| crystal | space group | case | functional | remark | result |
|---|---|---|---|---|---|
| In4N2PAs | P3m1 | - | PET-OMat-S (machine-learned potential) | without LO-TO splitting | highest Γ-point phonon frequency 483 1/cm |
| CsSrCO3F | P-6m2 | - | AFQMC | - | E_coh 5.321 eV atom⁻¹ |
| cubic TiRuCoGa | F-43m | - | DFT-LDA | - | lowest zone-centre optic mode frequency (negative when imaginary) 230.5 1/cm |
| iridarsenite (IrAs2) | - | - | HSE | - | calculated minimum direct band gap 1.567 eV |
| tetragonal Sc3Pt2Au | P4/mmm | - | revTPSS | - | density of states within about 0.2 eV of the Fermi energy 0.628 states/eV per atom |
| AlInGaBAs4 | Pm | - | GW (G0W0@r²SCAN) | - | calculated band gap Eg 0.95 eV |
| orthorhombic ordered W0.25Mo0.75Te2 | Imm2 | - | rVV10 | without LO-TO splitting | highest Γ-point phonon frequency 271 1/cm |
| tetragonal Nb2IrPt5 | I4/mmm | -1% uniaxial strain along [100] | HSE | - | lowest zone-centre optic mode frequency (negative when imaginary) 59.95 1/cm |